Computed values

non-crystalline Al2O3 on (001)-oriented In2O3 in the bixbyite structure, O atom (bonded to 2 Al at 1.77 to 1.79 Å and 2 In at 2.23 to 2.46 Å; 4.4 Å from the defect's centre; at the interface) at an O vacancy (charge +2; 1.2 Å into the amorphous Al2O3 from the interface) in a stack / PBEsol ΔSCF on HSE06 geometries (remark: atoms' shifts narrowly missed their lab check; one small model of the interface) / final-state (screening) part of the O 1s shift (relative to the mean line inside the bixbyite In2O3 without the defect): 0.91 eV
a-Al2O3/a-SiO2 stack, O atom (bonded to 4 Al at 1.75 to 2.28 Å; 2.1 Å from the defect's centre; 5.5 Å into the amorphous Al2O3 from the interface) at an O vacancy (charge +2; 4.4 Å into the amorphous Al2O3 from the interface) in a stack / PBEsol ΔSCF on HSE06 geometries (remark: atoms' shifts narrowly missed their lab check; one small model of the interface; includes a wider rearrangement of the stack) / final-state (screening) contribution to the O 1s binding energy shift relative to the same atom in the defect-free structure: -0.40 eV
ZnO(0001) (wurtzite, hydroxylated, 5.6 bridging OH/nm²), O atom (bonded to Mo) of intact adsorbed MoO2Cl2, coverage 0.92 × 10¹⁴ cm⁻² / r2SCAN ΔSCF on r2SCAN+rVV10 geometries (remark: its lab check passed, but had no case like this; the slab has an unscreened polarization field; partly dissociated, with a bond stretched by over 18%; a bond of the surface opens; less sure, as electrons probably drifted into a level that the hole pulls down) / screening component of the substrate-referenced oxygen 1s binding-energy shift: -0.06 eV
a-ZrO2/a-Al2O3 stack, O atom (bonded to 4 Al at 1.80 to 2.04 Å; 4.4 Å from the defect's centre; 4.1 Å into the amorphous Al2O3 from the interface) at an O vacancy (charge +2; 3.1 Å into the amorphous Al2O3 from the interface) in a stack / PBEsol ΔSCF on HSE06 geometries (remark: atoms' shifts narrowly missed their lab check; one small model of the interface; includes a wider rearrangement of the stack; atoms move off their sites; the defect has rebonded away from its first site; includes this model's interface dipole) / final-state contribution to the O 1s core-level shift relative to the mean line inside defect-free amorphous ZrO2: 1.10 eV
a-Al2O3/a-InGaZnO4 stack, O atom (bonded to 1 H at 0.99 Å, 1 Ga at 1.88 Å and 1 In at 2.23 Å; bonded to the added H; 3.8 Å into the amorphous InGaZnO4 from the interface) at interstitial H (charge +1; 4.7 Å into the amorphous InGaZnO4 from the interface) in a stack / PBEsol ΔSCF on HSE06 geometries (remark: atoms' shifts narrowly missed their lab check; one small model of the interface; includes a wider rearrangement of the stack) / final-state contribution to the O 1s core-level shift relative to the mean line inside defect-free amorphous InGaZnO4: 0.86 eV
alpha-quartz silicon(IV) oxide, complex of sulfur on the oxygen site and the silicon vacancy, charge +2, atom: O with 1 S at 1.57 Å and 1 Si at 1.71 Å, 1.5 Å from the defect / r2SCAN ΔSCF (remark: such values missed their lab check) / final-state relaxation contribution to the O 1s BE shift from the perfect-lattice value: -0.47 eV
HfO2/SiO2 on Si(001), O atom (bonded to 2 Si at 1.63 to 1.64 Å with an angle of 136°; 2.5 Å from the defect's centre; 0.6 Å into the amorphous SiO2 from the Si/SiO2 interface at the channel's upper face) at interstitial H (charge +1; 1.3 Å into the amorphous SiO2 from the Si/SiO2 interface at the channel's upper face) in a stack / PBEsol ΔSCF on HSE06 geometries (remark: atoms' shifts narrowly missed their lab check; one small model of the interface) / final-state (screening) part of the O 1s shift (relative to the mean line inside the amorphous SiO2 on the channel's upper face without the defect): -0.80 eV